Relaxed structures from a DFT study of these cases:
- a 2-atom Ni cluster on bare wurtzite ZnO(10-10)
- a single Ni adatom on bare wurtzite ZnO(10-10)
- a 3-atom Ni cluster on bare wurtzite ZnO(10-10)
- a 4-atom Ni cluster on bare wurtzite ZnO(10-10)
- a 5-atom Ni cluster on bare wurtzite ZnO(10-10)
- a 6-atom Ni cluster on bare wurtzite ZnO(10-10)

They can include metastable forms and reference structures, such as a clean host or a free molecule. Learned potentials proposed many of the starting structures, and made any amorphous part.

A slab (Ni4O64Zn64, net moment 4 μB), relaxed in r2SCAN+rVV10 with the first 64 atoms held:
132
Lattice="12.9027 0 0 0 10.3924 0 0 0 27.8" pbc="T T F"
O 1.607 1.972 2
O 4.833 1.972 2
O 8.059 1.972 2
O 11.284 1.972 2
O 1.607 7.168 2
O 4.833 7.168 2
O 8.059 7.168 2
O 11.284 7.168 2
Zn 1.607 0.163 2.344
Zn 4.833 0.163 2.344
Zn 8.059 0.163 2.344
Zn 11.284 0.163 2.344
Zn 1.607 5.359 2.344
Zn 4.833 5.359 2.344
Zn 8.059 5.359 2.344
Zn 11.284 5.359 2.344
Zn 3.22 2.578 2.815
Zn 6.446 2.578 2.815
Zn 9.671 2.578 2.815
Zn 12.897 2.578 2.815
Zn 3.22 7.774 2.815
Zn 6.446 7.774 2.815
Zn 9.671 7.774 2.815
Zn 12.897 7.774 2.815
O 3.22 4.541 2.964
O 6.446 4.541 2.964
O 9.671 4.541 2.964
O 12.897 4.541 2.964
O 3.22 9.737 2.964
O 6.446 9.737 2.964
O 9.671 9.737 2.964
O 12.897 9.737 2.964
O 3.22 1.941 4.765
O 6.446 1.941 4.765
O 9.671 1.941 4.765
O 12.897 1.941 4.765
O 3.22 7.137 4.765
O 6.446 7.137 4.765
O 9.671 7.137 4.765
O 12.897 7.137 4.765
Zn 3.22 5.179 4.878
Zn 6.446 5.179 4.878
Zn 9.671 5.179 4.878
Zn 12.897 5.179 4.878
Zn 3.22 10.376 4.878
Zn 6.446 10.376 4.878
Zn 9.671 10.376 4.878
Zn 12.897 10.376 4.878
Zn 1.607 2.556 5.675
Zn 4.833 2.556 5.675
Zn 8.059 2.556 5.675
Zn 11.284 2.556 5.675
Zn 1.607 7.752 5.675
Zn 4.833 7.752 5.675
Zn 8.059 7.752 5.675
Zn 11.284 7.752 5.675
O 1.607 4.53 5.758
O 4.833 4.53 5.758
O 8.059 4.53 5.758
O 11.284 4.53 5.758
O 1.607 9.726 5.758
O 4.833 9.726 5.758
O 8.059 9.726 5.758
O 11.284 9.726 5.758
O 4.82 7.125 7.532
O 8.061 7.121 7.539
O 1.61 1.93 7.564
O 4.827 1.94 7.559
O 8.072 1.936 7.559
O 11.287 1.924 7.56
Zn 1.615 5.167 7.643
Zn 4.833 5.165 7.633
Zn 8.053 5.157 7.64
Zn 11.284 5.168 7.644
O 1.615 7.139 7.572
O 11.259 7.143 7.584
Zn 1.597 10.344 7.639
Zn 11.293 10.338 7.639
Zn 4.817 10.362 7.617
Zn 8.083 10.357 7.622
Zn 3.219 2.579 8.448
Zn 6.451 2.561 8.434
Zn 9.681 2.591 8.442
Zn 12.897 2.579 8.442
Zn 6.438 7.786 8.418
O 6.433 4.513 8.548
Zn 9.623 7.747 8.516
Zn 3.251 7.774 8.48
Zn 12.892 7.766 8.456
O 3.222 9.744 8.546
O 9.676 9.717 8.539
O 6.447 9.754 8.492
O 0 4.538 8.553
O 3.231 4.537 8.575
O 9.669 4.546 8.558
O 12.899 9.73 8.567
O 6.42 7.16 10.229
O 6.453 1.869 10.339
O 9.685 1.91 10.347
O 3.231 1.913 10.367
O 12.901 1.919 10.358
Zn 6.487 5.228 10.432
O 9.581 7.147 10.432
O 12.883 7.133 10.378
O 3.246 7.162 10.361
Zn 6.449 10.28 10.385
Zn 9.736 10.336 10.44
Zn 0.002 5.168 10.504
Zn 3.209 5.21 10.482
Zn 9.655 5.177 10.514
Zn 3.18 10.325 10.459
Zn 12.897 10.34 10.522
Zn 1.611 2.744 10.965
Zn 4.862 2.664 10.996
Zn 8.06 2.703 10.973
Zn 11.287 2.756 10.96
Zn 1.618 7.922 10.998
Zn 11.238 7.905 10.999
O 8.101 9.728 11.249
O 8.035 4.514 11.295
O 1.626 4.552 11.316
O 11.281 4.564 11.305
O 1.608 9.741 11.349
O 4.812 9.697 11.278
O 11.29 9.724 11.345
O 4.849 4.501 11.36
Zn 4.859 7.651 11.442
Zn 7.928 7.709 11.375
Ni 5.098 5.7 12.817
Ni 5.448 9.586 13.021
Ni 7.684 9.577 13.072
Ni 6.406 7.544 13.314

A slab (Ni4O64Zn64, net moment 4 μB), relaxed in r2SCAN+rVV10 with the first 64 atoms held:
132
Lattice="12.9027 0 0 0 10.3924 0 0 0 27.8" pbc="T T F"
O 1.607 1.972 2
O 4.833 1.972 2
O 8.059 1.972 2
O 11.284 1.972 2
O 1.607 7.168 2
O 4.833 7.168 2
O 8.059 7.168 2
O 11.284 7.168 2
Zn 1.607 0.163 2.344
Zn 4.833 0.163 2.344
Zn 8.059 0.163 2.344
Zn 11.284 0.163 2.344
Zn 1.607 5.359 2.344
Zn 4.833 5.359 2.344
Zn 8.059 5.359 2.344
Zn 11.284 5.359 2.344
Zn 3.22 2.578 2.815
Zn 6.446 2.578 2.815
Zn 9.671 2.578 2.815
Zn 12.897 2.578 2.815
Zn 3.22 7.774 2.815
Zn 6.446 7.774 2.815
Zn 9.671 7.774 2.815
Zn 12.897 7.774 2.815
O 3.22 4.541 2.964
O 6.446 4.541 2.964
O 9.671 4.541 2.964
O 12.897 4.541 2.964
O 3.22 9.737 2.964
O 6.446 9.737 2.964
O 9.671 9.737 2.964
O 12.897 9.737 2.964
O 3.22 1.941 4.765
O 6.446 1.941 4.765
O 9.671 1.941 4.765
O 12.897 1.941 4.765
O 3.22 7.137 4.765
O 6.446 7.137 4.765
O 9.671 7.137 4.765
O 12.897 7.137 4.765
Zn 3.22 5.179 4.878
Zn 6.446 5.179 4.878
Zn 9.671 5.179 4.878
Zn 12.897 5.179 4.878
Zn 3.22 10.376 4.878
Zn 6.446 10.376 4.878
Zn 9.671 10.376 4.878
Zn 12.897 10.376 4.878
Zn 1.607 2.556 5.675
Zn 4.833 2.556 5.675
Zn 8.059 2.556 5.675
Zn 11.284 2.556 5.675
Zn 1.607 7.752 5.675
Zn 4.833 7.752 5.675
Zn 8.059 7.752 5.675
Zn 11.284 7.752 5.675
O 1.607 4.53 5.758
O 4.833 4.53 5.758
O 8.059 4.53 5.758
O 11.284 4.53 5.758
O 1.607 9.726 5.758
O 4.833 9.726 5.758
O 8.059 9.726 5.758
O 11.284 9.726 5.758
O 4.83 7.127 7.541
O 8.062 7.126 7.541
O 1.603 1.932 7.562
O 4.819 1.941 7.562
O 8.073 1.941 7.562
O 11.288 1.933 7.562
Zn 1.61 5.169 7.638
Zn 4.837 5.167 7.628
Zn 8.056 5.167 7.628
Zn 11.281 5.169 7.639
O 1.631 7.139 7.581
O 11.26 7.139 7.581
Zn 1.604 10.34 7.645
Zn 11.288 10.341 7.645
Zn 4.808 10.355 7.632
Zn 8.083 10.354 7.632
Zn 6.446 2.513 8.446
Zn 12.897 2.591 8.44
Zn 6.446 7.845 8.409
Zn 3.21 2.567 8.452
Zn 9.682 2.568 8.452
O 6.447 4.482 8.542
Zn 3.265 7.781 8.504
Zn 9.626 7.78 8.506
Zn 12.897 7.761 8.451
O 6.445 9.8 8.515
O 3.231 4.533 8.565
O 9.661 4.534 8.568
O 12.897 4.551 8.564
O 3.215 9.741 8.559
O 9.678 9.741 8.558
O 12.897 9.723 8.553
O 6.448 7.158 10.2
O 12.898 1.939 10.349
Zn 6.449 5.244 10.346
O 3.224 1.922 10.373
O 6.445 1.923 10.391
O 9.669 1.924 10.372
Zn 3.151 5.22 10.448
O 12.897 7.141 10.382
O 3.269 7.161 10.408
O 9.623 7.161 10.41
Zn 9.739 5.22 10.452
Zn 12.897 5.176 10.526
Zn 3.257 10.309 10.521
Zn 6.446 10.27 10.486
Zn 9.636 10.31 10.519
Zn 12.897 10.358 10.496
Zn 1.605 2.731 10.986
Zn 4.828 2.69 11
Zn 8.063 2.687 11.001
Zn 11.288 2.731 10.987
Zn 1.631 7.957 10.984
Zn 11.261 7.958 10.985
O 1.612 4.544 11.339
O 4.804 4.547 11.326
O 8.088 4.544 11.333
O 11.28 4.543 11.341
O 4.848 9.688 11.325
O 8.044 9.69 11.321
O 1.607 9.773 11.322
O 11.284 9.774 11.322
Zn 4.93 7.786 11.37
Zn 7.965 7.788 11.38
Ni 5.319 5.668 12.744
Ni 7.568 5.672 12.746
Ni 6.443 7.632 13.354
Ni 6.438 5.87 14.707

A slab (Ni4O64Zn64, net moment 2.5 μB), relaxed in r2SCAN+rVV10 with the first 64 atoms held:
132
Lattice="12.9027 0 0 0 10.3924 0 0 0 27.8" pbc="T T F"
O 1.607 1.972 2
O 4.833 1.972 2
O 8.059 1.972 2
O 11.284 1.972 2
O 1.607 7.168 2
O 4.833 7.168 2
O 8.059 7.168 2
O 11.284 7.168 2
Zn 1.607 0.163 2.344
Zn 4.833 0.163 2.344
Zn 8.059 0.163 2.344
Zn 11.284 0.163 2.344
Zn 1.607 5.359 2.344
Zn 4.833 5.359 2.344
Zn 8.059 5.359 2.344
Zn 11.284 5.359 2.344
Zn 3.22 2.578 2.815
Zn 6.446 2.578 2.815
Zn 9.671 2.578 2.815
Zn 12.897 2.578 2.815
Zn 3.22 7.774 2.815
Zn 6.446 7.774 2.815
Zn 9.671 7.774 2.815
Zn 12.897 7.774 2.815
O 3.22 4.541 2.964
O 6.446 4.541 2.964
O 9.671 4.541 2.964
O 12.897 4.541 2.964
O 3.22 9.737 2.964
O 6.446 9.737 2.964
O 9.671 9.737 2.964
O 12.897 9.737 2.964
O 3.22 1.941 4.765
O 6.446 1.941 4.765
O 9.671 1.941 4.765
O 12.897 1.941 4.765
O 3.22 7.137 4.765
O 6.446 7.137 4.765
O 9.671 7.137 4.765
O 12.897 7.137 4.765
Zn 3.22 5.179 4.878
Zn 6.446 5.179 4.878
Zn 9.671 5.179 4.878
Zn 12.897 5.179 4.878
Zn 3.22 10.376 4.878
Zn 6.446 10.376 4.878
Zn 9.671 10.376 4.878
Zn 12.897 10.376 4.878
Zn 1.607 2.556 5.675
Zn 4.833 2.556 5.675
Zn 8.059 2.556 5.675
Zn 11.284 2.556 5.675
Zn 1.607 7.752 5.675
Zn 4.833 7.752 5.675
Zn 8.059 7.752 5.675
Zn 11.284 7.752 5.675
O 1.607 4.53 5.758
O 4.833 4.53 5.758
O 8.059 4.53 5.758
O 11.284 4.53 5.758
O 1.607 9.726 5.758
O 4.833 9.726 5.758
O 8.059 9.726 5.758
O 11.284 9.726 5.758
O 4.811 7.112 7.524
O 8.071 7.132 7.543
O 1.599 1.923 7.564
O 4.825 1.945 7.572
O 8.067 1.946 7.564
O 11.271 1.93 7.576
Zn 11.281 5.147 7.643
Zn 1.613 5.163 7.641
Zn 4.829 5.152 7.629
Zn 8.056 5.165 7.628
O 1.651 7.134 7.583
O 11.312 7.12 7.553
Zn 1.599 10.33 7.647
Zn 4.802 10.362 7.628
Zn 8.083 10.371 7.617
Zn 11.278 10.344 7.652
Zn 6.415 7.856 8.33
Zn 12.894 2.582 8.441
Zn 9.692 7.809 8.381
Zn 6.449 2.527 8.458
Zn 3.203 2.567 8.453
Zn 9.667 2.553 8.479
Zn 0.026 7.751 8.457
Zn 3.275 7.766 8.533
O 6.456 9.809 8.525
O 3.231 4.531 8.579
O 6.449 4.49 8.555
O 9.652 4.518 8.576
O 12.897 4.542 8.57
O 3.217 9.732 8.556
O 12.883 9.715 8.561
O 9.651 9.762 8.611
O 6.392 7.167 10.118
O 9.782 7.122 10.252
O 3.207 1.889 10.363
O 6.498 1.939 10.418
O 9.589 1.94 10.434
O 12.887 1.922 10.354
Zn 6.382 5.25 10.359
O 0.026 7.123 10.389
O 3.315 7.166 10.435
Zn 3.168 5.225 10.472
Zn 9.751 5.18 10.462
Zn 12.894 5.157 10.528
Zn 3.239 10.277 10.517
Zn 6.432 10.304 10.457
Zn 12.887 10.348 10.501
Zn 9.585 10.336 10.574
Zn 8.085 7.66 10.904
Zn 4.821 2.611 11.006
Zn 1.602 2.725 10.979
Zn 11.27 2.691 10.993
Zn 1.668 7.928 11.004
Zn 11.329 7.987 10.975
Zn 8.04 2.867 11.052
O 1.615 4.535 11.336
O 4.798 4.466 11.337
O 11.282 4.507 11.348
O 1.589 9.748 11.327
O 4.856 9.722 11.33
O 11.245 9.792 11.338
O 8.051 4.723 11.425
O 7.983 9.605 11.444
Zn 4.998 7.823 11.502
Ni 5.233 5.722 12.634
Ni 7.466 6.069 12.732
Ni 7.187 8.506 12.826
Ni 6.042 7.17 14.13

A slab (Ni4O64Zn64, net moment 2 μB), relaxed in r2SCAN+rVV10 with the first 64 atoms held:
132
Lattice="12.9027 0 0 0 10.3924 0 0 0 27.8" pbc="T T F"
O 1.607 1.972 2
O 4.833 1.972 2
O 8.059 1.972 2
O 11.284 1.972 2
O 1.607 7.168 2
O 4.833 7.168 2
O 8.059 7.168 2
O 11.284 7.168 2
Zn 1.607 0.163 2.344
Zn 4.833 0.163 2.344
Zn 8.059 0.163 2.344
Zn 11.284 0.163 2.344
Zn 1.607 5.359 2.344
Zn 4.833 5.359 2.344
Zn 8.059 5.359 2.344
Zn 11.284 5.359 2.344
Zn 3.22 2.578 2.815
Zn 6.446 2.578 2.815
Zn 9.671 2.578 2.815
Zn 12.897 2.578 2.815
Zn 3.22 7.774 2.815
Zn 6.446 7.774 2.815
Zn 9.671 7.774 2.815
Zn 12.897 7.774 2.815
O 3.22 4.541 2.964
O 6.446 4.541 2.964
O 9.671 4.541 2.964
O 12.897 4.541 2.964
O 3.22 9.737 2.964
O 6.446 9.737 2.964
O 9.671 9.737 2.964
O 12.897 9.737 2.964
O 3.22 1.941 4.765
O 6.446 1.941 4.765
O 9.671 1.941 4.765
O 12.897 1.941 4.765
O 3.22 7.137 4.765
O 6.446 7.137 4.765
O 9.671 7.137 4.765
O 12.897 7.137 4.765
Zn 3.22 5.179 4.878
Zn 6.446 5.179 4.878
Zn 9.671 5.179 4.878
Zn 12.897 5.179 4.878
Zn 3.22 10.376 4.878
Zn 6.446 10.376 4.878
Zn 9.671 10.376 4.878
Zn 12.897 10.376 4.878
Zn 1.607 2.556 5.675
Zn 4.833 2.556 5.675
Zn 8.059 2.556 5.675
Zn 11.284 2.556 5.675
Zn 1.607 7.752 5.675
Zn 4.833 7.752 5.675
Zn 8.059 7.752 5.675
Zn 11.284 7.752 5.675
O 1.607 4.53 5.758
O 4.833 4.53 5.758
O 8.059 4.53 5.758
O 11.284 4.53 5.758
O 1.607 9.726 5.758
O 4.833 9.726 5.758
O 8.059 9.726 5.758
O 11.284 9.726 5.758
O 8.04 1.925 7.537
O 11.302 1.925 7.537
O 1.581 1.948 7.588
O 4.859 1.948 7.588
Zn 7.996 5.184 7.595
Zn 11.346 5.184 7.595
O 1.605 7.119 7.568
O 4.835 7.119 7.568
O 8.043 7.154 7.569
O 11.299 7.154 7.569
Zn 1.605 10.365 7.64
Zn 4.835 10.365 7.64
Zn 8.045 10.36 7.626
Zn 11.297 10.36 7.626
Zn 1.605 5.135 7.659
Zn 4.835 5.135 7.659
Zn 9.671 2.59 8.392
O 9.671 4.558 8.37
Zn 3.22 7.773 8.445
Zn 9.671 7.784 8.414
Zn 3.22 2.565 8.456
Zn 6.492 2.583 8.515
Zn 12.851 2.583 8.515
Zn 0.011 7.77 8.47
Zn 6.429 7.77 8.47
O 3.22 4.529 8.576
O 6.461 4.552 8.604
O 12.882 4.552 8.604
O 3.22 9.738 8.561
O 6.452 9.735 8.582
O 9.671 9.734 8.556
O 12.891 9.735 8.583
O 9.671 2.026 10.219
Zn 9.671 5.125 10.182
O 9.671 7.111 10.334
Zn 9.671 0.094 10.375
O 3.22 1.938 10.39
O 6.513 1.994 10.424
O 12.829 1.995 10.424
O 3.22 7.124 10.366
O 6.458 7.092 10.39
O 12.884 7.092 10.39
Zn 0.038 0.04 10.473
Zn 6.402 0.04 10.473
Zn 3.22 5.152 10.527
Zn 3.22 10.36 10.516
Zn 6.506 5.104 10.557
Zn 12.836 5.104 10.557
Zn 1.588 2.743 10.999
Zn 4.852 2.743 10.999
Zn 1.602 7.927 10.985
Zn 4.838 7.927 10.985
Zn 8.066 7.865 11.017
Zn 11.276 7.865 11.017
O 1.584 4.564 11.341
O 4.856 4.564 11.341
O 1.595 9.743 11.325
O 4.845 9.743 11.325
O 8.039 9.711 11.334
O 11.304 9.711 11.334
O 8.205 4.534 11.365
O 11.138 4.534 11.365
Zn 8.164 2.529 11.476
Zn 11.178 2.529 11.476
Ni 8.542 0.49 12.707
Ni 10.8 0.49 12.707
Ni 9.671 4.467 12.664
Ni 9.671 2.335 13.59

A slab (Ni4O64Zn64, net moment 4 μB), relaxed in r2SCAN+rVV10 with the first 64 atoms held:
132
Lattice="12.9027 0 0 0 10.3924 0 0 0 27.8" pbc="T T F"
O 1.607 1.972 2
O 4.833 1.972 2
O 8.059 1.972 2
O 11.284 1.972 2
O 1.607 7.168 2
O 4.833 7.168 2
O 8.059 7.168 2
O 11.284 7.168 2
Zn 1.607 0.163 2.344
Zn 4.833 0.163 2.344
Zn 8.059 0.163 2.344
Zn 11.284 0.163 2.344
Zn 1.607 5.359 2.344
Zn 4.833 5.359 2.344
Zn 8.059 5.359 2.344
Zn 11.284 5.359 2.344
Zn 3.22 2.578 2.815
Zn 6.446 2.578 2.815
Zn 9.671 2.578 2.815
Zn 12.897 2.578 2.815
Zn 3.22 7.774 2.815
Zn 6.446 7.774 2.815
Zn 9.671 7.774 2.815
Zn 12.897 7.774 2.815
O 3.22 4.541 2.964
O 6.446 4.541 2.964
O 9.671 4.541 2.964
O 12.897 4.541 2.964
O 3.22 9.737 2.964
O 6.446 9.737 2.964
O 9.671 9.737 2.964
O 12.897 9.737 2.964
O 3.22 1.941 4.765
O 6.446 1.941 4.765
O 9.671 1.941 4.765
O 12.897 1.941 4.765
O 3.22 7.137 4.765
O 6.446 7.137 4.765
O 9.671 7.137 4.765
O 12.897 7.137 4.765
Zn 3.22 5.179 4.878
Zn 6.446 5.179 4.878
Zn 9.671 5.179 4.878
Zn 12.897 5.179 4.878
Zn 3.22 10.376 4.878
Zn 6.446 10.376 4.878
Zn 9.671 10.376 4.878
Zn 12.897 10.376 4.878
Zn 1.607 2.556 5.675
Zn 4.833 2.556 5.675
Zn 8.059 2.556 5.675
Zn 11.284 2.556 5.675
Zn 1.607 7.752 5.675
Zn 4.833 7.752 5.675
Zn 8.059 7.752 5.675
Zn 11.284 7.752 5.675
O 1.607 4.53 5.758
O 4.833 4.53 5.758
O 8.059 4.53 5.758
O 11.284 4.53 5.758
O 1.607 9.726 5.758
O 4.833 9.726 5.758
O 8.059 9.726 5.758
O 11.284 9.726 5.758
O 1.607 7.131 7.54
O 4.862 7.117 7.543
O 11.263 7.104 7.519
O 1.615 1.947 7.56
O 4.822 1.932 7.572
O 8.05 1.919 7.559
O 11.282 1.942 7.57
Zn 4.825 5.146 7.65
Zn 11.284 5.145 7.637
Zn 1.601 5.163 7.636
Zn 8.066 5.161 7.648
O 8.093 7.13 7.575
Zn 4.834 10.347 7.65
Zn 8.05 10.327 7.648
Zn 1.626 10.371 7.621
Zn 11.263 10.357 7.637
Zn 12.856 7.85 8.348
Zn 6.446 2.581 8.442
Zn 9.656 2.561 8.45
Zn 3.238 7.806 8.366
Zn 0.001 2.524 8.468
Zn 3.216 2.557 8.474
Zn 6.472 7.744 8.464
Zn 9.721 7.754 8.527
O 9.668 9.721 8.539
O 0.009 9.802 8.535
O -0.001 4.491 8.567
O 3.198 4.519 8.579
O 6.445 4.539 8.566
O 9.682 4.522 8.577
O 6.433 9.71 8.559
O 3.206 9.761 8.59
O 12.817 7.182 10.144
O 3.325 7.116 10.218
O 6.438 1.914 10.349
O 9.65 1.867 10.348
O 0.064 1.9 10.41
O 3.144 1.944 10.42
Zn 12.828 5.257 10.384
O 6.459 7.12 10.39
O 9.74 7.143 10.409
Zn 3.28 5.183 10.484
Zn 6.442 5.155 10.53
Zn 9.643 5.202 10.49
Zn 0.001 10.258 10.497
Zn 3.161 10.343 10.545
Zn 6.442 10.338 10.504
Zn 9.685 10.255 10.502
Zn 1.614 7.649 10.882
Zn 11.282 2.551 10.991
Zn 4.823 2.69 10.987
Zn 8.059 2.716 10.975
Zn 1.585 2.861 11.046
Zn 8.11 7.906 11.009
Zn 4.852 7.978 10.983
O 11.264 4.4 11.325
O 4.828 4.504 11.34
O 8.067 4.525 11.327
O 8.042 9.729 11.323
O 11.298 9.704 11.308
O 4.803 9.788 11.338
O 1.585 4.706 11.436
O 1.59 9.605 11.434
Zn 11.386 7.809 11.553
Ni 11.686 5.693 12.625
Ni 1.069 6.133 12.762
Ni 1.317 8.497 13.007
Ni 12.414 7.457 13.833

A slab (Ni4O64Zn64, net moment 4 μB), relaxed in r2SCAN+rVV10 with the first 64 atoms held:
132
Lattice="12.9027 0 0 0 10.3924 0 0 0 27.8" pbc="T T F"
O 1.607 1.972 2
O 4.833 1.972 2
O 8.059 1.972 2
O 11.284 1.972 2
O 1.607 7.168 2
O 4.833 7.168 2
O 8.059 7.168 2
O 11.284 7.168 2
Zn 1.607 0.163 2.344
Zn 4.833 0.163 2.344
Zn 8.059 0.163 2.344
Zn 11.284 0.163 2.344
Zn 1.607 5.359 2.344
Zn 4.833 5.359 2.344
Zn 8.059 5.359 2.344
Zn 11.284 5.359 2.344
Zn 3.22 2.578 2.815
Zn 6.446 2.578 2.815
Zn 9.671 2.578 2.815
Zn 12.897 2.578 2.815
Zn 3.22 7.774 2.815
Zn 6.446 7.774 2.815
Zn 9.671 7.774 2.815
Zn 12.897 7.774 2.815
O 3.22 4.541 2.964
O 6.446 4.541 2.964
O 9.671 4.541 2.964
O 12.897 4.541 2.964
O 3.22 9.737 2.964
O 6.446 9.737 2.964
O 9.671 9.737 2.964
O 12.897 9.737 2.964
O 3.22 1.941 4.765
O 6.446 1.941 4.765
O 9.671 1.941 4.765
O 12.897 1.941 4.765
O 3.22 7.137 4.765
O 6.446 7.137 4.765
O 9.671 7.137 4.765
O 12.897 7.137 4.765
Zn 3.22 5.179 4.878
Zn 6.446 5.179 4.878
Zn 9.671 5.179 4.878
Zn 12.897 5.179 4.878
Zn 3.22 10.376 4.878
Zn 6.446 10.376 4.878
Zn 9.671 10.376 4.878
Zn 12.897 10.376 4.878
Zn 1.607 2.556 5.675
Zn 4.833 2.556 5.675
Zn 8.059 2.556 5.675
Zn 11.284 2.556 5.675
Zn 1.607 7.752 5.675
Zn 4.833 7.752 5.675
Zn 8.059 7.752 5.675
Zn 11.284 7.752 5.675
O 1.607 4.53 5.758
O 4.833 4.53 5.758
O 8.059 4.53 5.758
O 11.284 4.53 5.758
O 1.607 9.726 5.758
O 4.833 9.726 5.758
O 8.059 9.726 5.758
O 11.284 9.726 5.758
O 1.603 1.929 7.541
O 4.837 1.929 7.541
O 8.035 1.943 7.582
O 11.308 1.943 7.582
Zn 8.062 5.144 7.644
Zn 11.28 5.144 7.644
Zn 1.584 5.158 7.631
Zn 4.856 5.158 7.631
O 1.593 7.137 7.561
O 4.847 7.137 7.561
O 8.063 7.128 7.561
O 11.28 7.128 7.561
Zn 1.609 10.363 7.626
Zn 4.831 10.363 7.626
Zn 8.057 10.365 7.638
Zn 11.286 10.365 7.638
Zn 3.22 2.645 8.409
Zn 3.22 7.711 8.443
Zn 6.457 7.763 8.45
Zn 9.671 7.785 8.439
Zn 12.886 7.763 8.45
Zn 0.04 2.583 8.505
Zn 6.4 2.583 8.505
Zn 9.671 2.566 8.451
O 3.22 4.6 8.514
O 3.22 9.678 8.538
O 6.451 4.544 8.555
O 9.671 4.527 8.553
O 12.892 4.544 8.556
O 0.005 9.729 8.564
O 6.435 9.729 8.564
O 9.671 9.746 8.565
O 3.22 1.956 10.199
Zn 3.22 0.043 10.34
O 9.671 7.13 10.349
Zn 6.514 0.022 10.447
Zn 12.828 0.022 10.446
O 9.671 1.942 10.381
O 0.046 1.962 10.41
O 6.394 1.962 10.41
O 3.22 7.116 10.387
O 6.446 7.114 10.369
O 12.897 7.114 10.37
Zn 0.028 5.108 10.515
Zn 3.22 5.071 10.482
Zn 6.413 5.108 10.514
Zn 9.671 5.158 10.495
Zn 9.671 10.37 10.523
Zn 8.034 2.757 10.983
Zn 11.309 2.757 10.983
Zn 1.601 7.876 10.994
Zn 4.84 7.875 10.994
Zn 8.062 7.927 10.982
Zn 11.28 7.927 10.982
O 1.621 4.493 11.318
O 4.819 4.494 11.317
O 8.059 4.572 11.32
O 11.284 4.572 11.32
O 1.578 9.735 11.326
O 4.861 9.735 11.327
O 8.053 9.739 11.337
O 11.289 9.739 11.337
Zn 1.708 2.593 11.377
Zn 4.732 2.594 11.379
Ni 2.094 0.46 12.744
Ni 4.346 0.461 12.744
Ni 3.22 2.405 13.368
Ni 3.219 0.625 14.7

A slab (Ni4O64Zn64, net moment 2.2 μB), relaxed in PBEsol with the first 64 atoms held:
132
Lattice="12.9027 0 0 0 10.3924 0 0 0 27.8" pbc="T T F"
O 1.607 1.972 2
O 4.833 1.972 2
O 8.059 1.972 2
O 11.284 1.972 2
O 1.607 7.168 2
O 4.833 7.168 2
O 8.059 7.168 2
O 11.284 7.168 2
Zn 1.607 0.163 2.344
Zn 4.833 0.163 2.344
Zn 8.059 0.163 2.344
Zn 11.284 0.163 2.344
Zn 1.607 5.359 2.344
Zn 4.833 5.359 2.344
Zn 8.059 5.359 2.344
Zn 11.284 5.359 2.344
Zn 3.22 2.578 2.815
Zn 6.446 2.578 2.815
Zn 9.671 2.578 2.815
Zn 12.897 2.578 2.815
Zn 3.22 7.774 2.815
Zn 6.446 7.774 2.815
Zn 9.671 7.774 2.815
Zn 12.897 7.774 2.815
O 3.22 4.541 2.964
O 6.446 4.541 2.964
O 9.671 4.541 2.964
O 12.897 4.541 2.964
O 3.22 9.737 2.964
O 6.446 9.737 2.964
O 9.671 9.737 2.964
O 12.897 9.737 2.964
O 3.22 1.941 4.765
O 6.446 1.941 4.765
O 9.671 1.941 4.765
O 12.897 1.941 4.765
O 3.22 7.137 4.765
O 6.446 7.137 4.765
O 9.671 7.137 4.765
O 12.897 7.137 4.765
Zn 3.22 5.179 4.878
Zn 6.446 5.179 4.878
Zn 9.671 5.179 4.878
Zn 12.897 5.179 4.878
Zn 3.22 10.376 4.878
Zn 6.446 10.376 4.878
Zn 9.671 10.376 4.878
Zn 12.897 10.376 4.878
Zn 1.607 2.556 5.675
Zn 4.833 2.556 5.675
Zn 8.059 2.556 5.675
Zn 11.284 2.556 5.675
Zn 1.607 7.752 5.675
Zn 4.833 7.752 5.675
Zn 8.059 7.752 5.675
Zn 11.284 7.752 5.675
O 1.607 4.53 5.758
O 4.833 4.53 5.758
O 8.059 4.53 5.758
O 11.284 4.53 5.758
O 1.607 9.726 5.758
O 4.833 9.726 5.758
O 8.059 9.726 5.758
O 11.284 9.726 5.758
O 8.035 1.92 7.537
O 11.308 1.921 7.537
O 1.586 1.937 7.587
O 4.854 1.937 7.587
Zn 8.006 5.174 7.609
Zn 11.336 5.174 7.609
O 1.604 7.114 7.573
O 4.836 7.114 7.573
O 8.046 7.146 7.574
O 11.297 7.146 7.574
Zn 1.605 10.352 7.644
Zn 4.835 10.352 7.644
Zn 8.051 10.352 7.633
Zn 11.291 10.352 7.633
Zn 1.603 5.129 7.663
Zn 4.837 5.129 7.663
Zn 9.671 2.608 8.358
O 9.671 4.575 8.441
Zn 9.671 7.761 8.436
Zn 3.22 2.557 8.459
Zn 6.48 2.577 8.505
Zn 12.863 2.577 8.505
Zn 0.008 7.757 8.48
Zn 3.22 7.762 8.454
Zn 6.432 7.757 8.48
O 3.22 4.521 8.586
O 6.462 4.545 8.622
O 12.881 4.545 8.621
O 3.22 9.727 8.572
O 6.455 9.725 8.595
O 9.671 9.715 8.578
O 12.887 9.725 8.595
O 9.671 1.986 10.164
Zn 9.671 5.14 10.28
Zn 9.671 0.06 10.399
O 3.22 1.917 10.396
O 6.49 1.966 10.418
O 12.853 1.966 10.418
O 3.22 7.103 10.377
O 6.458 7.079 10.41
O 9.672 7.127 10.38
O 12.884 7.079 10.41
Zn 0.058 0.01 10.487
Zn 6.381 0.01 10.486
Zn 3.22 5.136 10.54
Zn 3.22 10.341 10.528
Zn 6.503 5.091 10.584
Zn 12.84 5.091 10.584
Zn 1.6 2.746 10.992
Zn 4.84 2.746 10.993
Zn 1.607 7.92 10.987
Zn 4.833 7.92 10.987
Zn 8.054 7.873 11.036
Zn 11.289 7.875 11.037
Zn 8.146 2.509 11.368
Zn 11.197 2.509 11.366
O 8.185 4.528 11.422
O 11.158 4.529 11.422
O 1.589 4.556 11.374
O 4.851 4.556 11.374
O 1.606 9.728 11.362
O 4.834 9.728 11.363
O 8.014 9.713 11.4
O 11.327 9.715 11.402
Ni 9.672 3.937 12.572
Ni 8.555 0.555 12.667
Ni 10.784 0.558 12.667
Ni 9.667 2.116 13.847
